Compound  Space group  Method  Harmonic mean of the directional hole effective masses [m_e]
Cs2La2SSe3  P3m1  rMS-RPBEl  0.950